Task: estimate the r²SCAN+D3(BJ)-ATM result for the (001) facet of orthorhombic lanthanum scandate (slab thickness = 8.5 Å).
Answer: ionization energy 5.95 eV

Q: What does r2SCAN give for Pd6TeSe5 [R32, rhombohedral]?
A: The density of states within about 0.4 eV of the Fermi level is 0.518 states/eV per atom.

Q: What does HSE06 give for a nanosheet of CrBr2 (chromium dibromide) [C2/m, monoclinic] (4-layer) (remark: not the ground state)?
A: The net magnetic moment is 1.33 μB/atom.

Q: What does PBE give for the point defect Bi(Ge) in beta-germanium(IV) nitride [P63/m, hexagonal] (1 of 12 replaced) (remark: doubtful: it includes the strain energy of another functional's geometry)?
A: The substitution energy is 4.21 eV.

Q: What does PBEsol give for a (001) slab of VW2 (approximately 13 Å thick, {110} in cubic notation)?
A: The density of states within about 0.2 eV of the Fermi level is 0.695 states/eV per atom.

Q: What does WC give for TiSiO4 [Pmc21] (remark: doubtful: it includes the strain energy of another functional's geometry)?
A: The formation energy is -2.87 eV/atom.

Q: What does r2SCAN give for the point defect V(Se)⁰ (site 4 of 6) in a sheet of BiSb3Se6 (20 atoms per supercell) (remark: doubtful)?
A: The net spin moment of the cell is 0.222 μB and the largest spin moment on one atom is 0.050 μB.

Q: What does r2SCAN give for TaNbGeSe [P1, triclinic] (remark: doubtful: it includes the strain energy of another functional's geometry)?
A: The formation energy is -0.49 eV/atom.

Task: estimate the ADP (force field) result for the (110) surface of Cr [Im-3m] (16.1 Å film).
Answer: surface energy 2.20 J/m2
Measurements on Cr (bcc, Im-3m) find a mean surface energy of 2.32 J/m² (best value, extrapolated to 0 K).

Task: estimate the r2SCAN result for ordered Sc0.75Al0.25N [C2/m, monoclinic].
Answer: bulk modulus 221 GPa

Task: estimate the r2SCAN result for the point defect P(Se) in KNaSe [F-43m, cubic] (1 of 8 replaced) (remark: doubtful).
Answer: largest spin moment on one atom 0.621 μB

Task: estimate the PBE result for a nanosheet of TiSTe [P3m1, trigonal] (layer number N = 1).
Answer: density of states within about 0.2 eV of the Fermi level 0.418 states/eV per atom

Task: estimate the PBE+D3(BJ) result for the point defect N(O) (site 3 of 4) in Mg6ZnO7 [R-3m, rhombohedral] (14.3% N substitution) (remark: doubtful: the moment doesn't fit the electron count, so bands are partly filled on this k-mesh).
Answer: net spin moment of the cell 0.815 μB and largest spin moment on one atom 0.682 μB

Q: What does HSE06 give for ordered Sc0.5Al0.5N [R-3m, rhombohedral]?
A: The calculated smallest direct gap is 2.718 eV.

Q: What does PET-MAD-S 1.6 (machine-learned potential) give for P substituting for C in Nb2GaC MAX phase [P63/mmc] (1 in 8)?
A: The substitution energy is 1.19 eV.

Q: What does PET-OMat-S (machine-learned potential) give for the point defect V(Ta)⁰ in TaCo2 [R-3m, rhombohedral] (in-plane strain: +1% biaxial, plane: (111), cell size: 24 atoms, μ_Co at the Co-rich limit)?
A: The formation energy is 1.79 eV.